{"compound": "HfTiW4", "space_group": "F-43m", "system": "neutral W-on-Hf antisite, 24-atom cell, from the pure elements", "method": "PET-OMat-S (machine-learned potential)", "ΔEf [eV]": 1.54}